[DFT-PBEsol] Fe3Al in Fm-3m, +0.75% uniaxial strain along [110]: mL (most magnetic element) = 0.054 Bohr magnetons, E_strained − E_unstrained = 0.324 meV atom⁻¹, σ (uniaxial, tension positive) = 1.511 GPa
[MVS] intermetallic CoNi₇ in No. 225, -0.5% (001) biaxial strain: magnetic moment per atom = 0.9 Bohr magnetons per atom
[MGGAC] lutetium hafnium oxide Lu₂Hf₂O₇ in No. 12: theoretical band gap = 4.8 eV
[PBEsol+SOC] intermetallic MnNi₂Li in No. 225: magnetic moment per atom = 1.0 Bohr magnetons per atom
[PBEsol+DMFT] tantalum nickel arsenide Ta₂NiAs in No. 11, +2% (100) biaxial strain: max. long-lived d moment (PM state) = 0.062 Bohr magnetons, max. d-shell μ_inst = 1.037 Bohr magnetons, mass enhancement m*/m = 1.096
[SevenNet-l3i5 (machine-learned potential)] intermetallic ScPt₂Co in No. 123: wavenumber of the lowest-lying optical phonon at the Brillouin zone centre (negative if imaginary) = 99.54 cm-1
[r2SCAN+D3(BJ)] C9H3Cl2NO2S in C2/c, at 4.5 GPa: electron effective mass = 3.20 m0
[DFT-r2SCAN] intermetallic Ag₂Cu₄Al in No. 160: formation energy = 0.1 eV per atom
[DFT-HSE06] cobalt copper arsenide CoCuAs in No. 216 (remark: doubtful: it includes the strain energy of another functional's geometry): formation energy = 0.3 eV per atom
[mBJ] Na₂SiS₃ in No. 36 (remark: doubtful): electron effective mass = 1.37 m0
[MACE-MPA-0 (machine-learned potential)] vanadium chromium germanide V₆CrGe in No. 200: Hill shear modulus = 71.06 GPa, polycrystalline Young's modulus (Hill) = 183.1 GPa, c11 = 260.2 GPa, c12 = 85.89 GPa, c44 = 61.97 GPa, Poisson's ratio νH in the Hill approximation = 0.288
[vdW-DF3-opt1] WPdS₂Se₂ in No. 164: formation energy = -0.3 eV per atom
[MACE-MPA-0 (machine-learned potential)] intermetallic V₂Fe₃Co in No. 194: volume per atom = 12 Å³ per atom
[GFN1-xTB (tight binding)] tin germanide SnGe in No. 12, -3.6% (010) biaxial strain: E_strained − E_unstrained = 60.36 meV atom⁻¹, mean in-plane stress (negative in compression) = -14.89 GPa
[r2SCAN+D3(BJ)] Na₂H₁₁PO₈ in No. 31, -1.5% axial strain in the [100] direction: wavenumber of the lowest-lying optical phonon at the Brillouin zone centre (negative if imaginary) = 54.11 cm-1
[DFT-HSE06] SnCdSSe in No. 25, pressurized to 4 GPa: theoretical band gap = 0.0 eV
[rev-vdW-DF2] L12 YPt3 in Pm-3m: electronic DOS in a window of about ±0.2 eV centered on the Fermi energy = 0.744 states/eV per atom, mean magnitude of the group velocity on the Fermi surface = 3.936 10⁵ m/s
[DFT-r2SCAN] Fe₂Lu₂O₃Se₂ in No. 139 (remark: doubtful): volume per atom = 16 Å³ per atom
[DFT-PBEsol] uranium copper phosphide UCu₂P₂ in No. 164, +0.75% (101̄0) biaxial strain (remark: doubtful): magnetic moment per atom = 0.4 Bohr magnetons per atom
[DFT-PBEsol] intermetallic Mo₄WAl in No. 12, +1% (001) biaxial strain: volume per atom = 15 Å³ per atom
[DFT-r2SCAN] lead mercury telluride PbHgTe₂ in No. 5: energy per atom referenced to the C2/m atomic arrangement = -1.121 meV atom⁻¹
[DFT-PBEsol] intermetallic Ca₂ZnSn₂ in No. 12: formation energy = -0.6 eV per atom
[mBEEF] strontium lanthanum indium telluride Sr₂LaInTe₄ in No. 10: electron effective mass = 0.57 m0
[rVV10] C₁₈H₁₂N₂S₂ in No. 2: theoretical band gap = 0.4 eV